Computed values

Formula  Symmetry  System  Functional  Remark  Result
Rh3Zn2Al  #65  (010) face, slab thickness = 6.3 Å  EV93  -  electronic density of states near the Fermi level (within about 0.2 eV) 0.624 states/eV per atom
YbCr2Si2  I4/mmm  (100) surface, 7.4 Å film  PBEsol+SOC  doubtful  E_surf 1.99 J/m^2
ZrTaSn2S8  #10  -  r2SCAN+D3(BJ)  -  electronic density of states near the Fermi level (within about 0.4 eV) 0.235 states/eV per atom
LaZnSn  #194  substitutional barium impurity at the lanthanum site (Ba_La) (site 1 of 2), 1 in every 12 substituted  MACE-MPA-0 (machine-learned potential)  -  substitutional energy 0.58 eV
Gd2V2O7  P-1  -  mTASK  not the ground state  largest on-site spin moment 6.784 μ_B
PtPd2Ge4  #166  (11-20) face, slab thickness = 9.8 Å  HSE03  -  electronic density of states near the Fermi level (within about 0.2 eV) 0.309 states/eV per atom
Ni2AlP  #14  (010) face, slab thickness = 5.4 Å  r2SCAN+rVV10  -  work function Φ 4.96 eV
Zr6PdBi2  P31m  Cd substituting for Bi, 1 in 6  HSE06 hybrid DFT  -  electronic density of states near the Fermi level (within about 0.4 eV) 0.593 states/eV per atom